Calculated properties

Within r²SCAN+rVV10, a sodium interstitial defect (Na$_{\mathrm{i}}$) in monoclinic ordered MgSnAs$_{1.5}$P$_{0.5}$ in #5 (remark: may include the filling of a band) is found to have a binding energy (BE) of one additional Na atom of -0.76 eV and a voltage on addition of one Na atom of -0.76 V.